First-principles data

r2SCAN+U gives Co3BiLi2O8 (R-3m, #166) a free path beyond which half of the heat is carried at 300 K by the Boltzmann equation in r2SCAN+U of 95.8 nm and a mean lattice thermal conductivity with one isotope of each element at 300 K by the Boltzmann equation in r2SCAN+U of 25.09 W/(m K).